First-principles data

| Formula | Case | Functional | Remark | O 1s core-electron binding energy shift (ΔCEBE) relative to O bound to Mo in an isolated MoO₂Cl₂ molecule [eV] | Initial-state component of the O 1s binding energy shift with respect to O bound to Mo in gaseous MoO₂Cl₂ [eV] | O 1s BE shift due to final-state effects, referenced to O bound to Mo in MoO₂Cl₂ vapor [eV] |
|---|---|---|---|---|---|---|
| amorphous InGaZnO4 with 6.9 OH per nm² | O atom (in HMoO3; bonded to Mo; accepting an H bond from O) of the adsorbed product of the step O-MoO2Cl* + H2O → O-MoO2(OH)* + HCl (earlier: MoO2Cl2 binds at O-H and loses Cl as HCl), coverage 0.86 per nm² | r2SCAN ΔSCF on r2SCAN+rVV10 geometries | not checked against measurements; one small patch, and a learned potential made the glass; the surface is metastable, as it has a lower form; the product may have lower forms | -2.36 | -1.22 | -1.14 |